DFT results

At the r²SCAN+rVV10 level, TlCuScSe3 [P21/m] shows a plasma frequency of 2.09 eV, an RMS Fermi velocity of 3.02 ×10⁵ m/s, a figure of merit ρ_0λ of 36.2 ×10⁻¹⁶ Ω m², a lowest Drude plasma frequency of 1.21 eV, a maximum Drude plasma frequency of 2.81 eV and a ρλ along the most favorable axis of 20.1 ×10⁻¹⁶ Ω m². At the r²SCAN level, tetragonal FeBi2 [I4/mcm, No. 140] shows a plasma frequency of 2.92 eV, an RMS Fermi velocity of 4.03 ×10⁵ m/s, a figure of merit ρ_0λ of 25.6 ×10⁻¹⁶ Ω m², a lowest Drude plasma frequency of 2.89 eV, a maximum Drude plasma frequency of 2.97 eV and a ρλ along the most favorable axis of 23.8 ×10⁻¹⁶ Ω m². At the r²SCAN level, tetragonal CuAg2Au9 [P4/mmm, No. 123] shows a plasma frequency of 7.72 eV, an RMS Fermi velocity of 12.0 ×10⁵ m/s, a figure of merit ρ_0λ of 10.3 ×10⁻¹⁶ Ω m², a lowest Drude plasma frequency of 7.71 eV, a maximum Drude plasma frequency of 7.73 eV and a ρλ along the most favorable axis of 10.3 ×10⁻¹⁶ Ω m². At the r²SCAN+U+rVV10 level, monoclinic KMoBr6 [C2/c, No. 15] shows a plasma frequency of 0.48 eV, an RMS Fermi velocity of 2.11 ×10⁵ m/s, a figure of merit ρ_0λ of 493 ×10⁻¹⁶ Ω m², a lowest Drude plasma frequency of 0.06 eV, a maximum Drude plasma frequency of 0.70 eV and a ρλ along the most favorable axis of 243 ×10⁻¹⁶ Ω m². At the r²SCAN level, Re2N [P63/mmc] shows a plasma frequency of 5.42 eV, an RMS Fermi velocity of 6.33 ×10⁵ m/s, a figure of merit ρ_0λ of 11.0 ×10⁻¹⁶ Ω m², a lowest Drude plasma frequency of 4.84 eV, a maximum Drude plasma frequency of 5.69 eV and a ρλ along the most favorable axis of 10.1 ×10⁻¹⁶ Ω m². At the r²SCAN level, Sc2Pd3Au4 [C2/m] shows a plasma frequency of 4.19 eV, an RMS Fermi velocity of 4.91 ×10⁵ m/s, a figure of merit ρ_0λ of 14.8 ×10⁻¹⁶ Ω m², a lowest Drude plasma frequency of 3.96 eV, a maximum Drude plasma frequency of 4.35 eV and a ρλ along the most favorable axis of 13.1 ×10⁻¹⁶ Ω m². At the r²SCAN level, orthorhombic Sr3Au2Zn9 [Immm, No. 71] shows a plasma frequency of 4.21 eV, an RMS Fermi velocity of 6.36 ×10⁵ m/s, a figure of merit ρ_0λ of 19.1 ×10⁻¹⁶ Ω m², a lowest Drude plasma frequency of 3.87 eV, a maximum Drude plasma frequency of 4.82 eV and a ρλ along the most favorable axis of 14.7 ×10⁻¹⁶ Ω m². At the r²SCAN level, tetragonal ScGe2 [I41/amd, No. 141] shows a plasma frequency of 5.02 eV, an RMS Fermi velocity of 6.72 ×10⁵ m/s, a figure of merit ρ_0λ of 14.1 ×10⁻¹⁶ Ω m², a lowest Drude plasma frequency of 2.96 eV, a maximum Drude plasma frequency of 5.78 eV and a ρλ along the most favorable axis of 10.9 ×10⁻¹⁶ Ω m². At the r²SCAN level, tetragonal CuAg3Zn4 [P4/mmm, No. 123] shows a plasma frequency of 8.65 eV, an RMS Fermi velocity of 13.4 ×10⁵ m/s, a figure of merit ρ_0λ of 9.03 ×10⁻¹⁶ Ω m², a lowest Drude plasma frequency of 8.36 eV, a maximum Drude plasma frequency of 8.79 eV and a ρλ along the most favorable axis of 8.58 ×10⁻¹⁶ Ω m². At the r²SCAN level, monoclinic NbVCu [P21/m, No. 11] shows a plasma frequency of 3.32 eV, an RMS Fermi velocity of 2.78 ×10⁵ m/s, a figure of merit ρ_0λ of 13.6 ×10⁻¹⁶ Ω m², a lowest Drude plasma frequency of 2.68 eV, a maximum Drude plasma frequency of 4.27 eV and a ρλ along the most favorable axis of 8.63 ×10⁻¹⁶ Ω m². According to r²SCAN, tetragonal Pd12CuSn3 [P4/mmm, No. 123] has a plasma frequency of 2.85 eV, an RMS Fermi velocity of 2.47 ×10⁵ m/s, a figure of merit ρ_0λ of 17.8 ×10⁻¹⁶ Ω m², a lowest Drude plasma frequency of 2.56 eV, a maximum Drude plasma frequency of 2.99 eV and a ρλ along the most favorable axis of 16.7 ×10⁻¹⁶ Ω m². According to r²SCAN, hexagonal Hf6MnAl2 [P-62m, No. 189] has a plasma frequency of 2.12 eV, an RMS Fermi velocity of 1.89 ×10⁵ m/s, a figure of merit ρ_0λ of 23.1 ×10⁻¹⁶ Ω m², a lowest Drude plasma frequency of 1.71 eV, a maximum Drude plasma frequency of 2.75 eV and a ρλ along the most favorable axis of 16.5 ×10⁻¹⁶ Ω m².